DFT results

Task: estimate the transition-state theory on r2SCAN+rVV10 result for the reaction O-[C3H9Si]* + Mo(NMe2)4 → O-Mo(NMe2)3* + [C3H9Si]NMe2 (Mo(NMe2)4 = tetrakis(dimethylamido)molybdenum) at a full inhibitor layer of (dimethylamino)trimethylsilane (bound by SiMe3(NMe2) + H* → SiC3H9* + C2H7N; 2.7 per nm²), less one molecule per cell, on amorphous Al2O3 with 7.2 OH per nm² (1.11 nm² cell, gas at 10 Pa) (remark: not checked against measurements; an unconfirmed saddle; one patch of a glass that a learned potential made; the separated products may be too high; the slab has a lower form; with estimated vibrations).
Answer: log10 of the site-normalized net reaction rate in s⁻¹ at 150 °C, with competing channels neglected -18.6, log10 of the site-normalized net reaction rate in s⁻¹ at 250 °C, with competing channels neglected -16.0 and log10 of the site-normalized net reaction rate in s⁻¹ at 350 °C, with competing channels neglected -14.1

Q: What does transition-state theory on optB88-vdW//r2SCAN+rVV10 give for the reaction [C2H2N3]* + HfCp(NMe2)3 → NMe2* + [C2H2N3]Hf(C5H5)(NMe2)2* (HfCp(NMe2)3 = (cyclopentadienyl)tris(dimethylamido)hafnium) at a full inhibitor layer of 1,2,4-triazole (bound by triazole → C2H2N3* + ½ H2; 5.4 per nm²) on Cu (111), bare (surface cell area 1.48 nm², p = 10 Pa) (remark: not checked against measurements; a structure isn't fully relaxed; from a constrained structure, not a true saddle; the final products' energy is unknown; with estimated vibrations)?
A: The log10 of the site-normalized net reaction rate in s⁻¹ at 150 °C, with competing channels neglected is -23.7, the log10 of the site-normalized net reaction rate in s⁻¹ at 250 °C, with competing channels neglected is -16.9 and the log10 of the site-normalized net reaction rate in s⁻¹ at 350 °C, with competing channels neglected is -14.3.

Q: What does transition-state theory on HSE06-D3(BJ)//r2SCAN+rVV10 give for the reaction O-H* + Ru(dmpd)2 → O-Ru(dmpd)* + Hdmpd (Ru(dmpd)2 = bis(2,4-dimethylpentadienyl)ruthenium) on amorphous HfO2 with 6.7 OH per nm² (1.19 nm² cell, gas at 10 Pa) (remark: r2SCAN+rVV10 missed its lab check on sticking probabilities; an approximate top, which may be no true saddle; one patch of a glass that a learned potential made; the saddle may be that of another motion)?
A: The log10 of the site-normalized net reaction rate in s⁻¹ at 150 °C, with competing channels neglected is -7.5, the log10 of the site-normalized net reaction rate in s⁻¹ at 250 °C, with competing channels neglected is -3.7, the log10 of the site-normalized net reaction rate in s⁻¹ at 350 °C, with competing channels neglected is -1.9 and the log10 of the site-normalized net reaction rate in s⁻¹ at 450 °C, with competing channels neglected is -1.8.

Q: What does transition-state theory on ωB97M-V//r2SCAN+rVV10 give for the reaction [C5H9O2]* + Ru(EtCp)2 → EtCp* + [C5H9O2]Ru(EtCp) (Ru(EtCp)2 = bis(ethylcyclopentadienyl)ruthenium) at a full inhibitor layer of pivalic acid (bound by tBuCOOH + NH2* → C5H9O2* + NH3; 3.4 per nm²), less one molecule per cell, on a-Si3N4 slab terminated by NH2 (4.3 nm⁻²) and NH (4.3 nm⁻²) (surface cell area 1.16 nm², p = 10 Pa) (remark: not checked against measurements; from a constrained structure, not a true saddle; its edge-sharing tetrahedra may be unusually reactive; one patch of a glass that a learned potential made; the final products' energy is unknown; the slab has a lower form; with estimated vibrations)?
A: The log10 of the site-normalized net reaction rate in s⁻¹ at 150 °C, with competing channels neglected is -66.3, the log10 of the site-normalized net reaction rate in s⁻¹ at 250 °C, with competing channels neglected is -53.9 and the log10 of the site-normalized net reaction rate in s⁻¹ at 350 °C, with competing channels neglected is -45.5.

Q: What does transition-state theory on optB88-vdW//r2SCAN+rVV10 give for the reaction Ru(tmm)(CO)3 → Ru(tmm)(CO)2* + CO* (Ru(tmm)(CO)3 = tricarbonyl(trimethylenemethane)ruthenium) at a full inhibitor layer of pentanenitrile (bound by BuCN → C5H8N* + ½ H2; 2.5 per nm²) on Ru (0001), bare (surface cell area 1.57 nm², p = 10 Pa) (remark: not checked against measurements; from a constrained structure, not a true saddle; the inhibitors move aside, over an unknown barrier; the product can fall back, so it assumes a further step that takes 1 s; the top may be a constrained point on the way into the layer; with estimated vibrations)?
A: The log10 of the site-normalized net reaction rate in s⁻¹ at 150 °C, with competing channels neglected is -7.8, the log10 of the site-normalized net reaction rate in s⁻¹ at 250 °C, with competing channels neglected is -8.9 and the log10 of the site-normalized net reaction rate in s⁻¹ at 350 °C, with competing channels neglected is -9.8.

Task: estimate the transition-state theory on optB88-vdW//r2SCAN+rVV10 result for the reaction MoCl5 → MoCl4* + Cl* at a full inhibitor layer of p-toluidine (bound by toluidine → C7H8N* + ½ H2; 2.0 per nm²) on Mo (110), bare (surface cell area 1.54 nm², p = 10 Pa) (remark: not checked against measurements; no saddle was found; the adsorbed precursor is ionized, so this holds only at about one per cell; the inhibitors move aside, over an unknown barrier; the product can fall back, so it assumes a further step that takes 1 s; the products lie above the transition state; with estimated vibrations).
Answer: log10 of the site-normalized net reaction rate in s⁻¹ at 250 °C, with competing channels neglected -4.3, log10 of the site-normalized net reaction rate in s⁻¹ at 400 °C, with competing channels neglected -3.6 and log10 of the site-normalized net reaction rate in s⁻¹ at 550 °C, with competing channels neglected -3.1

Task: estimate the transition-state theory on optB88-vdW//r2SCAN+rVV10 result for the reaction HfCp2Me2 → Hf(C5H5)2Me* + Me* (HfCp2Me2 = bis(cyclopentadienyl)dimethylhafnium) at a full inhibitor layer of acetic acid (bound by AcOH → C2H3O2* + ½ H2; 7.4 per nm²), less one molecule per cell, on W (110), bare (surface cell area 1.48 nm², p = 10 Pa) (remark: not checked against measurements; from a constrained structure, not a true saddle; the final products' energy is unknown; the inhibitors move aside, over an unknown barrier; with estimated vibrations).
Answer: log10 of the site-normalized net reaction rate in s⁻¹ at 150 °C, with competing channels neglected -62.0, log10 of the site-normalized net reaction rate in s⁻¹ at 250 °C, with competing channels neglected -50.9 and log10 of the site-normalized net reaction rate in s⁻¹ at 350 °C, with competing channels neglected -43.4

Task: estimate the transition-state theory on ωB97M-V//r2SCAN+rVV10 result for the reaction O-H* + HfCpCl3 → O-HfCl3* + CpH (HfCpCl3 = trichloro(cyclopentadienyl)hafnium) on non-crystalline SiO2 with 4.1 surface OH groups per square nanometer (surface cell area 1.45 nm², p = 10 Pa) (remark: r2SCAN+rVV10 missed its lab check on sticking probabilities; includes a surface proton's move; one patch of a glass that a learned potential made; the adsorbed and transition states count from slightly different forms of the surface; the reference surface relaxed to a lower form; the slab has a lower form; with estimated vibrations).
Answer: log10 of the site-normalized net reaction rate in s⁻¹ at 150 °C, with competing channels neglected -4.1, log10 of the site-normalized net reaction rate in s⁻¹ at 250 °C, with competing channels neglected -3.7, log10 of the site-normalized net reaction rate in s⁻¹ at 350 °C, with competing channels neglected -3.5 and log10 of the site-normalized net reaction rate in s⁻¹ at 450 °C, with competing channels neglected -3.4

Task: estimate the transition-state theory on HSE06-D3(BJ)//r2SCAN+rVV10 result for the reaction [C5H7O2]* + HfCl4 → Cl* + [C5H7O2]HfCl3* at a full inhibitor layer of acetylacetone (enol) (bound by Hacac + OH* → C5H7O2* + H2O; 3.1 per nm²), less one molecule per cell, on non-crystalline Ta2O5 with 4.7 surface OH groups per square nanometer (surface cell area 1.27 nm², p = 10 Pa) (remark: not checked against measurements; a higher saddle may lie on the way; from a constrained structure, not a true saddle; one patch of a glass that a learned potential made; the product can fall back, so it assumes a further step that takes 1 s; the slab has a lower form; with estimated vibrations).
Answer: log10 of the site-normalized net reaction rate in s⁻¹ at 150 °C, with competing channels neglected -20.1, log10 of the site-normalized net reaction rate in s⁻¹ at 250 °C, with competing channels neglected -16.2 and log10 of the site-normalized net reaction rate in s⁻¹ at 350 °C, with competing channels neglected -13.6

Q: What does transition-state theory on r2SCAN+rVV10 give for the reaction HBpin → C6H12BO2* + H* (by C-H scission, on the surface's metal atoms; HBpin = pinacolborane) on clean TiN(100) (surface cell area 1.16 nm², p = 10 Pa) (remark: this method missed its lab check on sticking probabilities; assumes that the H is carried off; with estimated vibrations)?
A: The log10 of the site-normalized net reaction rate in s⁻¹ at 150 °C, with competing channels neglected is -11.0, the log10 of the site-normalized net reaction rate in s⁻¹ at 250 °C, with competing channels neglected is -6.6, the log10 of the site-normalized net reaction rate in s⁻¹ at 350 °C, with competing channels neglected is -4.0 and the log10 of the site-normalized net reaction rate in s⁻¹ at 450 °C, with competing channels neglected is -3.5.

Task: estimate the transition-state theory on r2SCAN+rVV10 result for the reaction Ru(dmbd)(CO)2* + H2 → Ru(dmbd)(CO)(H2)* + CO on a-TiO2 surface terminated by OH (4.1 nm⁻²), with Ru(dmbd)(CO)2 chemisorbed through loss of CO from Ru(dmbd)(CO)3 (surface cell area 1.46 nm², p = 10 Pa) (remark: not checked against measurements; one patch of a glass that a learned potential made; the ligand could probably leave far faster unaided; with estimated vibrations).
Answer: log10 of the site-normalized net reaction rate in s⁻¹ at 150 °C, with competing channels neglected -14.3, log10 of the site-normalized net reaction rate in s⁻¹ at 250 °C, with competing channels neglected -10.5, log10 of the site-normalized net reaction rate in s⁻¹ at 350 °C, with competing channels neglected -7.9 and log10 of the site-normalized net reaction rate in s⁻¹ at 450 °C, with competing channels neglected -6.0

Task: estimate the transition-state theory on ωB97M-V//r2SCAN+rVV10 result for the reaction O-H* + SiMe3(NMe2) → O-SiMe3* + HNMe2 (SiMe3(NMe2) = (dimethylamino)trimethylsilane) on a-Si2N2O with mixed termination (1.7 NH2 + 3.4 OH + 3.4 NH per nm²) (surface cell area 1.18 nm², p = 10 Pa) (remark: r2SCAN+rVV10 missed its lab check on sticking probabilities; its edge-sharing tetrahedra may be unusually reactive; one patch of a glass that a learned potential made; the slab has a lower form).
Answer: log10 of the site-normalized net reaction rate in s⁻¹ at 150 °C, with competing channels neglected -0.5, log10 of the site-normalized net reaction rate in s⁻¹ at 250 °C, with competing channels neglected -0.9, log10 of the site-normalized net reaction rate in s⁻¹ at 350 °C, with competing channels neglected -1.2 and log10 of the site-normalized net reaction rate in s⁻¹ at 450 °C, with competing channels neglected -1.4

Task: estimate the transition-state theory on r2SCAN+rVV10 result for the reaction [C5H7O2]* + MoO2Cl2 → Cl* + [C5H7O2]MoO2Cl* at a full inhibitor layer of acetylacetone (enol) (bound by Hacac + OH* → C5H7O2* + H2O; 3.0 per nm²), less one molecule per cell, on hydroxylated ZrO2(-111) in the monoclinic phase, with 4.5 bridging OH/nm² (surface cell area 1.33 nm², p = 10 Pa) (remark: not checked against measurements; the product can fall back, so it assumes a further step that takes 1 s; the reference layer relaxed to a lower form; with estimated vibrations).
Answer: log10 of the site-normalized net reaction rate in s⁻¹ at 250 °C, with competing channels neglected -8.4, log10 of the site-normalized net reaction rate in s⁻¹ at 400 °C, with competing channels neglected -9.8 and log10 of the site-normalized net reaction rate in s⁻¹ at 550 °C, with competing channels neglected -10.7